Simulation summary

crystal; space group; case; method; remark; calculated band gap [eV]; experiment
tetragonal SnGe; I4̄m2, tetragonal; uniaxial ε_[110] = +3.6%, ε⊥ = 0; revPBE; -; 0.00; -
tetragonal Ba₃SnTi₂O₉; P4/mmm, tetragonal; -; AM05; -; 1.69; -
tetragonal Sr₂Co₂O₅; P4/mmm, tetragonal; non-spin-polarized; HSEsol; -; 0.00; -
orthorhombic Ti₂WGe₆; C222, orthorhombic; under biaxial strain of -3% in the (001) plane; GGA-PBEsol; -; 0.00; -
Al2V3Mo3; Pmm2; -; DFT-LDA; -; 0.00; -
3C-SiC; F4̄3m, cubic; under an applied pressure of 12 GPa; GW (G0W0@PBE); -; 2.20; SiC (3C, F-43m) at ambient pressure: band gap 2.36 eV (300 K)
Pb2LaNbO6; C2/m; -; GW (G0W0@PBEsol); -; 2.48; -
K2TlScBr6; Fm-3m; -; HSE06 hybrid DFT; -; 3.83; -
zinc-blende CdSe; -; -; HSE03; -; 1.26; band gap 1.7 eV (zincblende, 300 K)
HfP2S6; Fdd2; +1% biaxial strain in the (001) plane, other dimensions held; HSE06@PBE; -; 3.43; -
HfZr2N3; P-3m1; +2.4% uniaxial strain along [11-20]; revTPSS; -; 0.00; -
TaNbV2O10; Pm; -2.4% biaxial strain in the (100) plane; HSE06 hybrid DFT; -; 3.32; -
rhombohedral IrCo₃Si₈; R3̄m, rhombohedral; under an applied pressure of 4 GPa; DFT-LDA; -; 0.00; -
orthorhombic CsCNTe; Pnma, orthorhombic; -; HSE06@PBE; -; 3.96; -
W2MoCrN4; P-3m1; -0.75% uniaxial strain along [11-20]; DFT-LDA; doubtful; 0.00; -
cubic NbCo₂; Fd3̄m, cubic; under biaxial strain of +1% in the (111) plane; revPBE; -; 0.00; unstrained NbCo2 (MgCu2 type, Fd-3m): band gap 0 eV (a metal, no gap)